## CsBaAg4 (space group P6/mmm), no spin
DFT (r2SCAN) results
V/N: 32.8 Å³ per atom

## HfIr (space group Pnma)
DFT (PBE) results
ΔH_f: -0.91 eV per atom
measured: HfIr (phase not stated): formation enthalpy = -196.1 kJ/mol, or -1.016 eV/atom (crystal structure not reported)

## (H3O)HSO4 (space group P1)
r2SCANh results
calculated min. direct gap: 7.62 eV
ρ: 1.58 g cm⁻³
ΔE vs. competing phases: 13 meV per atom

## NiMn(BO3)2 (space group R-3)
r2SCAN+U results
rigidity modulus: 110 GPa
tensile modulus: 274 GPa

## Eu2ScO3Cl (space group P4/nmm)
DFT (PBE) results
calculated min. direct gap: 0.20 eV

## Mg3Sn2P4Po (space group P1)
r2SCANh results
ΔH_f: -0.46 eV per atom

## RbBeAs (space group C2/m)
r2SCAN+rVV10 results
rigidity modulus: 15 GPa
tensile modulus: 39 GPa

## CsCoS2 (space group Immm)
r2SCAN+rVV10 results
ΔH_f: -0.86 eV per atom